Ba₃Ti₂O₆ (space group I4/mmm) | rev-vdW-DF2 | density of states N(E) averaged over approximately EF ± 0.4 eV: 0.417 states/eV per atom
Sr₂Cu₃O₅ (space group Cmmm), (1 0 0) face, 3.9 Å thick layer | DFT-HSE06 | WF: 4.33 eV
Fr₄HfTe₄ (space group Fmm2) | DFT-PBEsol | theoretical band gap Eg: 2.18 eV
In₃Al₅P₈ (space group R3m), silicon on the phosphorus site (Si_P) (site 1 of 8), 1-in-24 replacement | DFT-PBEsol | substitution energy E_sub: 1.92 eV
Sr₂Cu, thin (110)-oriented layer, thickness ≈ 8 Å, Au substituted for the outermost Cu | DFT (LDA) | WF: 2.80 eV
BaSe₂O₅ (space group C2/c) | r2SCAN+D3(BJ) | average volume per atom: 16.4 Å^3/atom
In₂SeS (space group P6₃mc) | HSE06+D3 | average volume per atom: 28.6 Å^3/atom
Y₃Cu₂Zn₄ (space group C2/m) | PET-MAD-S 1.6 (machine-learned potential) | average volume per atom: 19.3 Å^3/atom
TaSnS₄ (space group P2₁/m), 2D sheet, 1L | rVV10 | ΔEf: -0.71 eV per atom
TaWN₂ (space group Cmc2₁), (1 1 0) face, 12.2 Å thick layer | r2SCAN+D3(BJ) | WF: 3.87 eV
YSc4AlN6 (space group P3m1) | PET-OMat-S+D3(BJ) (machine-learned potential) | average volume per atom: 11.2 Å^3/atom
FeBiSbF8 (space group Cm) | revPBE0 | total magnetic moment per atom: 0.36 μB per atom
Zr₈N₂O₃ (space group C2/m), (1 1 0) face, 5.5 Å thick layer | MACE-MPA-0 (machine-learned potential) | γ_surf: 1.64 J m⁻²
CoRhAs₂ (space group P2₁/m), (0 1 0) face, 5.3 Å thick layer | r2SCAN+rVV10 (remark: doubtful) | density of states N(E) averaged over approximately EF ± 0.2 eV: 0.638 states/eV per atom
Ti7WSn2C4P2 (space group Aem2), far pair | rev-vdW-DF2 | density of states N(E) averaged over approximately EF ± 0.4 eV: 0.445 states/eV per atom
Sr₂BaBN₃ (space group P4/mmm) | MN15 | median ħω of optical transitions: 8.276 eV
In2Al3N5 (space group R3m), Er substituting for In (site 2 of 2), 1 in 6 | mTASK | net magnetic moment of the simulation cell (spin only): 3 Bohr magnetons | largest atomic spin magnetic moment: 2.839 Bohr magnetons
Co₂GaAl, thin (110)-oriented layer, thickness ≈ 8 Å, Mn substituted for the outermost Al | HSEsol | theoretical band gap Eg: 0.00 eV
Pd₆Pt₂Zn₃Cd (space group I4mm) | DFT-PBEsol | bulk modulus: 185 GPa
Pd₈AuSn₂ (space group Immm), neutral vacant palladium site (Va_Pd) (next to 2 Au, 8 Pd and 2 Sn), 33-atom simulation cell | DFT-r2SCAN | average nearest-neighbor outward relaxation at the defect site: -0.035 angstrom | max. displacement of host atoms: 0.077 angstrom
CoNiCu3Al5 (space group P4mm) | DFT-PBEsol | density of states N(E) averaged over approximately EF ± 0.2 eV: 0.271 states/eV per atom | spin polarization around the Fermi energy: -10.80 % | largest atomic spin magnetic moment: 0.508 Bohr magnetons
CaNiSb2 (space group P4/nmm), (100) surface, 6.5 Å film | HISS | density of states N(E) averaged over approximately EF ± 0.2 eV: 0.496 states/eV per atom
Cs₂Hg₃Ge₂S₈ (space group P-1), (0 0 1) face, 8.5 Å thick layer | HSEsol | theoretical band gap Eg: 2.99 eV
MgCuAs (space group Pnma) | DFT-HSE06 | theoretical widest band gap in the vicinity of the Fermi level: 0.476 eV | theoretical energy gap between occupied and unoccupied states: 0.476 eV